Calculated properties

MACE-MPA-0 (machine-learned potential) run on AuMg2Sr (Cmcm, No. 63) finished: lowest optical phonon at the zone centre (negative if imaginary) = 46.65 cm⁻¹
DFT (PBEsol) run on TaNbAsBi (Pmm2, No. 25) finished: lowest optical phonon at the zone centre (negative if imaginary) = 44.13 cm⁻¹
PET-OMAD-S+D3(BJ) (machine-learned potential) run on Bi2BaO4 (C2/m, No. 12), +1.2% equibiaxial strain in (100) finished: lowest optical phonon at the zone centre (negative if imaginary) = 41.34 cm⁻¹
DFT (PBEsol) run on ZnMoN2 (P63/mmc) finished: lowest optical phonon at the zone centre (negative if imaginary) = 67.28 cm⁻¹, mean electronic relative permittivity = 14.22, long-wavelength refractive index (mean over directions) = 3.772